Computed values

| Formula | Space group | System | Method | Remark | Result |
|---|---|---|---|---|---|
| tetragonal YPd$_{5}$Al$_{2}$ intermetallic | I4/mmm | (100) slab, 10.2 Å thick film | HSE06 hybrid DFT | - | density of states within about 0.2 eV of the Fermi level 0.328 states/eV per atom |
| Ca3Zn2Si4 | C2/m | - | GGA-PBEsol | - | density of states within about 0.2 eV of the Fermi level 0.306 states/eV per atom; shear modulus (Hill average) 45.36 GPa; Young's modulus (Hill average) 110.1 GPa; Poisson's ratio (Hill average) 0.214; longitudinal speed of sound in a polycrystal 6.143 km/s; transverse speed of sound in a polycrystal 3.707 km/s |
| Cu7Al3 | C2/m | - | OFR2 | doubtful: it includes the strain energy of another functional's geometry | formation energy -0.2 eV per atom |
| triclinic ZrCu$_{2}$Zn$_{10}$ intermetallic | P-1 | Mg$_\text{Zn}$ defect (10-fold site), 1-in-20 replacement | SOGGA | doubtful: it includes the strain energy of another functional's geometry | substitution energy 0.6 eV |
| orthorhombic MnAu$_{2}$Sn$_{6}$ intermetallic | Immm | (100) slab, 9.0 Å thick film | r2SCAN meta-GGA | - | work function 4.4 eV |
| orthorhombic La$_{3}$PSe$_{2}$ | Immm | (001) slab, 12.8 Å thick film | HSE06 hybrid DFT | doubtful: it includes the strain energy of another functional's geometry | surface energy 0.7 J/m² |
| trigonal potassium rhodium selenide KRhSe$_{2}$ | P-3m1 | (11-20) slab, 9.6 Å thick film | WC | - | ionization potential 3.5 eV |
| monoclinic LaCu$_{4}$Al$_{8}$ intermetallic | C2/m | - | r²SCAN+D4+SOC | - | density of states within about 0.4 eV of the Fermi level 0.264 states/eV per atom |
| CsCl-type RhGa | - | (110) slab, 8.5 Å thick film | GAM | doubtful: it includes the strain energy of another functional's geometry | surface energy 1.5 J/m² |
| tetragonal yttrium iron silicide YFeSi | P4/nmm | (100) slab, 12.0 Å thick film | GGA-PBEsol | - | work function 3.6 eV |
| orthorhombic Nb$_{3}$WMo$_{2}$ intermetallic | Cmmm | - | r2SCAN meta-GGA | - | volume 17 Å³ per atom |
| trigonal NiCuAl$_{4}$ intermetallic | P-3m1 | neutral V$_\text{Ni}$ defect, supercell size: 24 atoms | GGA-PBEsol | - | density of states within about 0.4 eV of the Fermi level 0.392 states/eV per atom |